DFT results

[HSE06 on r2SCAN geometries] amorphous InGaZnO4 (cooled at 270 K/ps), O atom (bonded to 2 In, 1 Ga and 1 Zn at 1.92 to 2.28 Å), defect-free, quenched sample 8 (remark: such values missed their lab check; a learned potential made the glass): electric quadrupole coupling constant C_Q of the O-17 nucleus = 3.10 MHz
[HSE06 on r2SCAN geometries] a-In–Ga–Zn–O with cation ratio In:Ga:Zn = 2:2:1, O atom (bonded to 1 In, 1 Ga and 2 Zn; 3.67 Å from the defect) at interstitial H (charge -1; as H on metal; nearest metals Zn at 1.9 Å, In at 1.9 Å, In at 2.1 Å, In at 3.2 Å and In at 3.3 Å) (remark: such values missed their lab check; a learned potential made the glass; usually not the lowest form at this charge): electric quadrupole coupling constant C_Q of the O-17 nucleus = -3.70 MHz
[HSE06 on r2SCAN geometries] a-In–Ga–Zn–O with cation ratio In:Ga:Zn = 4:2:3, O atom (bonded to 3 In and 1 Zn; 3.65 Å from the defect) at an O vacancy (charge +2; the missing O was bonded to 2 In, 1 Ga and 1 Zn; nearest metals Zn at 2.0 Å, In at 2.2 Å, Ga at 2.3 Å, In at 2.6 Å and Zn at 3.1 Å) (remark: such values missed their lab check; a learned potential made the glass): electric quadrupole coupling constant C_Q of the O-17 nucleus = 1.41 MHz